Computed values

GGA-PBEsol predicts that the band of the Si-O stretch of OH bonded to Si (mixed with the bend of OH bonded to Si; motion of the slab's own bonds; the lower in wavenumber of 2 such; 2 modes per cell) at the reacting site after the step O-Hf(C5H5)(OH)2* + H2O → O-Hf(OH)3* + CpH (earlier: HfCp(NMe2)3 binds at O-H and loses NMe2 as HNMe2, then H2O replaces the grafted group's NMe2 with OH, releasing HNMe2 (twice)) on SiO$_{2}$(101) (α-cristobalite, 4.9 single silanols/nm²) (computational cell 1.6 nm² in area) (remark: such values missed their lab check in r2SCAN+rVV10; the product may have lower forms) has an intensity-weighted harmonic frequency ΣI_iω_i/ΣI_i of 894 cm⁻¹. r2SCAN+rVV10 gives the band of the antisymmetric C-H stretch of CH3 bonded to Si (6 modes per cell) at the reacting site before the step O-SiMe3* + ZnEt2 → O-ZnEt* + SiMe3Et (earlier: SiMe3(NMe2) binds at O-H and loses NMe2 as HNMe2) on hydroxylated α-Al2O3(0001), with 15.3 bridging OH per nm² (1.4 nm² cell) (remark: such values missed their lab check in r2SCAN+rVV10) an intensity-weighted harmonic frequency ΣI_iω_i/ΣI_i of 3082 cm⁻¹, a fundamental frequency in the Morse oscillator model of 2953 cm⁻¹ and a harmonic vibrational frequency upon H-to-D isotopic substitution of 2279 cm⁻¹. r2SCAN+rVV10 predicts that the band of the skeletal bend at Y bonded to six O (mixed with the skeletal bend at Si bonded to three C and O; one mode per cell) at the reacting site after the step O-H* + SiMe3(NMe2) → O-SiMe3* + HNMe2 on hydroxylated bixbyite Y2O3(111), with 3.1 bridging OH per nm² (1.9 nm² cell) (remark: such values missed their lab check in r2SCAN+rVV10; the product may have lower forms; less sure, as it couples to atoms that were held) has a wave number (harmonic) of 321 cm⁻¹ and a harmonic vibrational frequency upon H-to-D isotopic substitution of 291 cm⁻¹. RPBE at r2SCAN's lattice predicts that a B$_{\mathrm{Be}}$ center in wurtzite beryllium monoxide (#186) (charge -3, C1 symmetry, local vibrational mode: the only one, mainly a stretch of O-B) (remark: its lab check passed, but had no case like this) has a wave number within the harmonic approximation of 1245 cm⁻¹. rev-vdW-DF2 predicts that the band of the skeletal bend at C bonded to Mo and O (mixed with the skeletal bend at Mo bonded to five C and N; one mode per cell) at the reacting site after the step Mo(CO)6 → Mo(CO)5* + CO on β-Si$_{3}$N$_{4}$(0001) with NH$_{2}$ and NH coverages of 6.0 and 6.0 nm⁻² (computational cell 1.5 nm² in area) (remark: such values missed their lab check in r2SCAN+rVV10; the product may have lower forms) has a wave number (harmonic) of 472 cm⁻¹. r²SCAN predicts that the (O$_{\mathrm{As}}$–Mg$_{\mathrm{Ga}}$) defect complex in zinc-blende gallium monoarsenide (#216) (charge 0, Cs symmetry, local vibrational mode: the 3rd highest of 4, shared by the defect's Mg and O) has a wave number within the harmonic approximation of 328 cm⁻¹, a vibrational wavenumber in the harmonic approximation using a cell with 64 sites and a single k point of 330 cm⁻¹, an ω$_{harm}$ (¹⁶O→¹⁸O at defect O) of 323 cm⁻¹ and a harmonic wavenumber ν̃ of the ²⁶Mg-labelled defect (²⁶Mg replacing ²⁴Mg) of 323 cm⁻¹. GGA-PBEsol predicts that the band of the N-C stretch of CH3 bonded to N (mixed with the C-C stretch of CH3 bonded to C; the lower in wavenumber of 2 such; 3 modes per cell) at the reacting site after the step Ge-H* + Hf(NEtMe)4 → Ge-Hf(NEtMe)3* + HNEtMe on (2×1)-reconstructed Ge(100) surface with each dimer atom capped by a single H (computational cell 1.3 nm² in area) (remark: the product may have lower forms) has an intensity-weighted harmonic frequency ΣI_iω_i/ΣI_i of 1003 cm⁻¹. rev-vdW-DF2 gives the band of the Mo-O stretch of O bonded to Mo and Si (mixed with the Si-O stretch of O bonded to Mo and Si; one mode per cell) at the reacting site after the step O-H* + MoO2Cl2 → O-MoO2Cl* + HCl on Si$_{0.5}$Ge$_{0.5}$(100) in which the dimer Si carries OH and the dimer Ge carries H, alternating sides along the row (computational cell 1.2 nm² in area) (remark: one random arrangement of the alloy; the product may have lower forms) a wave number (harmonic) of 845 cm⁻¹. r2SCAN+rVV10 gives the band of the symmetric Ru-Si stretch of Si bonded to three Ru (one mode per cell) at the reacting site after the step SiH2* → SiH* + H* (earlier: SiH4 dissociates at its bond to H, then the fragment gives H to the face) on clean (0001) surface of ruthenium (computational cell 1.0 nm² in area) (remark: such values missed their lab check in r2SCAN+rVV10; one H had left the Si atom beforehand, which the equation doesn't show; the product may have lower forms) a wave number (harmonic) of 379 cm⁻¹ and a harmonic vibrational frequency upon H-to-D isotopic substitution of 378 cm⁻¹. r2SCAN+rVV10 gives a gain peak (mostly the symmetric C-H stretch of CH3 bonded to N) in the infrared difference spectrum (after less before, reacting groups only, field normal to the surface, 20 cm-1 line width) of the step Hf(NMe2)4 → Hf(NMe2)3* + NMe2* on clean (111) surface of iridium (computational cell 1.0 nm² in area) (remark: such values missed their lab check in r2SCAN+rVV10; the product may have lower forms) a wave number (harmonic) of 2922 cm⁻¹. GGA-PBEsol predicts that the band of the skeletal bend at CH bonded to two C and three Mo (the 2nd highest in wavenumber of 5 such; 2 modes per cell) at the reacting site after the step Pt(MeCp)Me3 → Pt(MeCp)Me2* + Me* on clean (110) surface of molybdenum (computational cell 1.1 nm² in area) (remark: such values missed their lab check in r2SCAN+rVV10; other bonds also changed, which the equation doesn't show; the product may have lower forms) has an intensity-weighted harmonic frequency ΣI_iω_i/ΣI_i of 551 cm⁻¹. r2SCAN+rVV10 gives the band of the O-H stretch of weakly hydrogen-bonded OH bonded to Al (3 modes per cell) at the reacting site before the step O-H* + SiMe3(NMe2) → O-SiMe3* + HNMe2 on AlN(10-10), with one OH on each top Al and one H on each top N (0.9 nm² cell) an intensity-weighted harmonic frequency ΣI_iω_i/ΣI_i of 3751 cm⁻¹ and a harmonic vibrational frequency upon H-to-D isotopic substitution of 2732 cm⁻¹.